DFT results

Formula & Symmetry & System & Method & Remark & Result & experiment \\
\hline
YLuCl$_{5}$F & I4mm & - & PBEsol & - & electron effective mass m* 0.65 m₀ & - \\
In$_{2}$NAs & P1 & neutral N-site vacancy (site 3 of 3), 24-atom cell, μ$_{i}$ = μ$_{i}$(pure element) & vdW-DF2 & doubtful: it includes the strain energy of another functional's geometry & formation energy -0.3 eV & - \\
Ni$_{3}$AuSb$_{8}$ & R$\bar{3}$ & neutral Ni antisite on the Sb site (next to 3 Ni and 1 Sb), 48-atom cell, μ$_{i}$ = μ$_{i}$(pure element) & AM05 & doubtful: it includes the strain energy of another functional's geometry & formation energy 2.5 eV & - \\
B2 VRu & Pm-3m & Au substituting for V, 1 in 16 & r2SCAN & - & a-axis lattice constant 2.999 angstrom; mean dopant–neighbour distance over the 8 closest atoms 2.740 angstrom; volume change per atom 1.259 % & - \\
Ga$_{5}$Al$_{7}$ & C2/m & - & LDA & - & DOS within ~0.4 eV of E$_{F}$ 0.385 states/eV per atom & - \\
Na$_{3}$CrH$_{6}$ & R$\bar{3}$ & - & r2SCAN+rVV10 & - & highest spin moment of any atom 2.283 Bohr magnetons & - \\
La13Zn2 & P-1 & Au substituting for Zn, 1 in 4 & r2SCAN & - & substitutional energy -1.0 eV & - \\
WAlO$_{4}$ (010) surface & P2$_{1}$/c & thickness t = 9.0 Å & TM & doubtful: it includes the strain energy of another functional's geometry & surface formation energy 1.3 J m-2 & - \\
SiO2 & Ibam & - & GW (G0W0@r2SCAN) & - & calculated widest gap in the density of states around E$_{F}$ 8.764 eV; calculated gap between the highest occupied and lowest unoccupied levels 8.764 eV & SiO2 (phase not stated): band gap = 9.0 eV (300 K) \\
CuAl$_{3}$As$_{2}$Se$_{2}$ & P$\bar{4}$m2 & - & GW (G0W0@r2SCAN) & - & calculated widest gap in the density of states around E$_{F}$ 1.579 eV; calculated gap between the highest occupied and lowest unoccupied levels 1.579 eV & - \\
MgAl$_{2}$TiO$_{6}$ & R3 & S atom occupying an O lattice site (site 1 of 2), 1 out of 24 & PBEsol & doubtful: the cell isn't fully relaxed & calculated widest gap in the density of states around E$_{F}$ 2.424 eV; calculated gap between the highest occupied and lowest unoccupied levels 2.424 eV & - \\
BaLaAl$_{2}$Ge$_{2}$ (11$\bar{2}$0) surface & P$\bar{3}$m1 & thickness t = 8.6 Å & HSE06 & - & calculated E$_{g}$ 0.0 eV & - \\